DFT results

SrCa2Zn2In2 in R-3m by r2SCAN → unscreened free-carrier plasma energy ħω_p 2.61 eV, lowest principal unscreened plasma frequency 2.18 eV, lowest plasmon energy 10.85 eV, LSPR quality factor −ε′/ε″ (λ = 633 nm) 0.16, solar absorptance αs (opaque) 47 %, T_lum (film thickness 10 nm) 26 %
YCuZnSi2 in I-4m2, tetragonal by r2SCAN → unscreened free-carrier plasma energy ħω_p 3.85 eV, lowest plasmon energy 15.90 eV, solar absorptance αs (opaque) 44 %, T_lum (film thickness 10 nm) 25 %, bandwidth of hyperbolic dispersion 0.00 eV, mean ε2 over 800–2500 nm (interband only, no Drude term) 34
HfPd2Zn2 in C2/c, monoclinic by r2SCAN → unscreened free-carrier plasma energy ħω_p 3.24 eV, lowest principal unscreened plasma frequency 2.96 eV, lowest plasmon energy 12.19 eV, LSPR quality factor −ε′/ε″ (λ = 633 nm) 0.10, solar absorptance αs (opaque) 43 %, T_lum (film thickness 10 nm) 24 %
Nb5Mo4Rh in P4/mmm, tetragonal by r2SCAN → unscreened free-carrier plasma energy ħω_p 4.92 eV, lowest principal unscreened plasma frequency 4.06 eV, lowest plasmon energy 11.16 eV, LSPR quality factor −ε′/ε″ (λ = 633 nm) 0.35, solar absorptance αs (opaque) 33 %, T_lum (film thickness 10 nm) 18 %